| Compound | Space group | Theory | Result |
|---|---|---|---|
| CdHg2Zn2S5 | R3m | HSE | calculated band gap 1.28 eV |
| As2BaNi2 | No. 164 | HSE | min. optical phonon freq. at Γ (imag. as negative) 91.92 cm⁻¹ |
| Br6GaPbTl | No. 143 | GGA-PBEsol | formation energy per atom -0.93 eV per atom |
| Ga3AlPAs3 | Amm2 | PET-OMAD-S+D3(BJ) (machine-learned potential) | min. optical phonon freq. at Γ (imag. as negative) 50.60 cm⁻¹ |